DFT results

Compound & Symmetry & System & Theory & Result & experiment \\
\hline
orthorhombic Mg2FeO4 & Fddd, No. 70 & V_Mg^×, 28 atoms per supercell & MS1 & density of states within about 0.4 eV of the Fermi level 0.284 states/eV per atom; spin polarisation near the Fermi level 19.86 %; net spin moment of the cell 12.21 μB; largest spin moment on one atom 3.302 μB & - \\
Ca4MgTe5 & R-3m & - & HSE06 hybrid DFT & computed widest gap near the Fermi level 2.356 eV; computed gap between filled and empty levels 2.356 eV & - \\
HfWSi & Pnma & Ni substituting for W, 1 in 8 & r2SCAN meta-GGA & substitution energy 0.33 eV & - \\
Ti4WC4N & R-3m & neutral N-on-C antisite (next to 3 Ti and 3 W), 40-atom cell, from the pure elements & MACE-MPA-0 (machine-learned potential) & formation energy -0.97 eV & - \\
CaIrAl4Si2 & P4/mmm & Pb substituting for Si, 1 in 8 & HSE06 hybrid DFT & substitution energy 1.18 eV & - \\
(11-20) trigonal CsYSnCl6 surface & P312, No. 149 & 7.2 Å thin film & MGGAC & computed smallest direct gap 4.630 eV & - \\
(100) tetragonal RbLi2F3 surface & I4/mmm, No. 139 & 7.7 Å thin film & HISS & ionization energy 9.17 eV & - \\
HfTi2O & Cmmm & - & optB86b-vdW+U & computed band gap 0.00 eV & - \\
Ti3Cu2Al4 & C2/m & (010) surface, 4.2 Å film & HSE06 hybrid DFT & computed band gap 0.00 eV & - \\
rhombohedral Sr3MgAl8 & R3m, No. 160 & Tl_Al (site 2 of 4), 1/32 substitution & AM05 & density of states within about 0.4 eV of the Fermi level 0.553 states/eV per atom & - \\
stannite-type copper zinc germanium selenide & - & - & r2SCAN meta-GGA & lattice constant a 5.579 Å; lattice constant c 11.19 Å & a = 5.61, c = 11.047 Å (stannite, 300 K) \\
orthorhombic Y4Al5Zn & Amm2, No. 38 & - & r2SCAN meta-GGA & volume 22.3 Å³ per atom & - \\
rhombohedral MgSc2MnO6 & R-3, No. 148 & - & PBEsol+SOC & largest spin moment on one atom 2.692 μB; largest orbital moment on one atom, in size 0.020 μB & - \\
monoclinic HgWO4 (mercury tungstate) & C2/c, No. 15 & Zn_Hg, 1/4 substitution & HISS+SOC & computed widest gap near the Fermi level 4.512 eV; computed gap between filled and empty levels 4.512 eV & - \\
monoclinic TiMo2S3Se3 & Cm, No. 8 & Bi_S (next to 1 Mo and 2 Ti), 1/9 substitution & rVV10 & substitution energy 2.22 eV & - \\
orthorhombic Rh2Ni & Pmmn, No. 59 & - & r2SCAN+rVV10 & formation energy 0.04 eV per atom & - \\